First-principles data

According to r2SCAN+rVV10, an isolated slab with 7 metal-atom layers built from bulk non-polar Pbcn HfO₂ in the (011) orientation (indices in the a, b, c = 4.9, 5.7, 5.2 Å setting, adsorbate-free) (remark: the same calculation in HSE06 missed its lab check; the k-mesh can miss a band edge) has an ionisation energy (from the bulk band edge, mean of both faces) of 7.97 eV.